Within rev-vdW-DF2, the reaction Ni(Cp)* → Ni(cyclo[CCHCHCHCH])* + H* on Al-terminated Ni2Al3(10-11) (remark: this method puts whole depositions too far uphill) is found to have a ΔE_rxn (species adsorbed separately) of 0.26 eV.
Within HSE06-D3(BJ)//r2SCAN+rVV10, the reaction GeCl3* + H* → GeCl2* + HCl(g) (elimination from an adsorbed fragment; the group's Cl leaves with the other site's H) at the two atoms of one dimer (Si-GeCl3 and Si-H) on otherwise H-covered Si(001)-2×1 (2.36 nm² cell) (remark: not checked against measurements) is found to have a reaction energy at the most stable site found, to the separated products of 2.12 eV.
The reaction Se-Se + HCl → Se-Cl + H-Se of one molecule with one Se-Se bond in amorphous-phase As2Se3 (single Se–Se bond (2.36 Å) chosen for a low TS energy, attacked Se with 1 Se and 1 As neighbours, leaving Se with 1 Se and 1 As neighbours at an angle of 99° to the bond) was studied in r2SCAN+rVV10 (remark: this method missed its lab check on reaction energies; a learned potential made the glass), where its overall reaction energy from the free gas molecule and guest-free glass to the product (negative if downhill) equals 0.52 eV.
The reaction O-H* + BEt3 → O-BEt2* + C2H6 (first ligand exchange) on (0001) surface of α-Al2O3, hydroxylated with 15.3 bridging OH per nm² (lateral cell size 1.37 nm²) was studied in r2SCAN+rVV10 (remark: not checked against measurements; other bonds change too), where its energy of reaction ΔE_r (reactants and products both separated) equals -1.25 eV, its net energy change for adsorption plus surface reaction, starting from separated reactants and excluding product desorption equals -1.55 eV and its gaseous product desorption energy equals 0.29 eV.
Within optB88-vdW//rev-vdW-DF2, the reaction AlClI3* → AlI3* + Cl* on Al-terminated NiAl(100) (remark: this method puts whole depositions too far uphill; an adsorbate has partly split) is found to have a ΔE_rxn (species adsorbed separately) of 0.07 eV.
The reaction Si-O + HBr → Si-Br + H-O of one molecule with one Si-O bond in amorphous-phase Hf2Si2O5N2 (3-bond average, typical sites) was studied in r2SCAN on r2SCAN+rVV10 geometries (remark: the same calculation in r2SCAN+rVV10 missed its lab check on reaction energies; a learned potential made the glass; the search is unsure in glasses with a metal; many such bonds gave no path; at some sites the attacked bond doesn't fully break), where its overall reaction energy from the free gas molecule and guest-free glass to the product (negative if downhill) equals 1.40 eV.
the elementary step BH2OC(CF3)(CHC(CF3)(O))* → BHOC(CF3)(CHC(CF3)(O))* + H* over the Rh(100) slab was studied in optB88-vdW//rev-vdW-DF2 (remark: not checked against measurements; a lower, chelated state may have been missed), where its ΔE_rxn (species adsorbed separately) equals -0.33 eV.
the bond-breaking step that turns adsorbed AlH3F into adsorbed AlH2F plus hydrogen adatom on Al/Ru-terminated RuAl(110) was studied in RPBE//rev-vdW-DF2 (remark: this method puts whole depositions too far uphill), where its ΔE_rxn (species adsorbed separately) equals -1.07 eV.
Within rev-vdW-DF2, the reaction Ru(CH2C(CH)CH2)(CO)3* → Ru(CO)3* + CH2C(CH)CH2* on Ru(0001) precovered with 12.6 O per nm² (lateral cell area: 1.59 nm²) (remark: this method puts whole depositions too far uphill) is found to have a ΔE_rxn (species adsorbed separately) of -0.85 eV.
the reaction SiC(CH3)(NCH3)2* → Me-amd* + Si* on Ni(111) (Me-amd: N,N'-dimethylacetamidinate) was studied in rev-vdW-DF2 (remark: not checked against measurements), where its ΔE_rxn (species adsorbed separately) equals -1.57 eV.
Within RPBE//rev-vdW-DF2, the reaction AlH3(N(CH3)3)* → AlH2(N(CH3)3)* + H* on Al-terminated D023-ZrAl3(110) (remark: this method puts whole depositions too far uphill) is found to have a ΔE_rxn (species adsorbed separately) of -0.13 eV.
Within r2SCAN+rVV10, the reaction SiH3* → SiH2* + H* (decomposition of an adsorbed fragment; the group's H moves to a surface As atom that is three or more bonds from its site, and its Si atom bonds to a surface Ga atom that is two bonds from its site) at a threefold atom at the trench's edge and the dimer atom that it bears (Ga-SiH3 and As-H) on otherwise adsorbate-free β2(2×4) GaAs(001) (lateral cell area of 2.55 nm²) (remark: not checked against measurements) is found to have a reaction energy ΔE of 0.90 eV.